Simulation summary

Crystal	Symmetry	Method	Magnetocrystalline anisotropy coefficient [MJ/m³]	Anisotropy energy E_ani [meV per magnetic atom]
tetragonal Mn2Pt9Ti	P4/mmm	r²SCAN + spin-orbit coupling	-1.04	-0.59
cubic MoNbTaV	F-43m	r²SCAN + spin-orbit coupling	0.021	0.0087
orthorhombic IrMn5V6	Immm	r²SCAN + spin-orbit coupling	1.50	0.14
monoclinic B2CrO4	C2/c	r²SCAN + spin-orbit coupling	0.12	0.043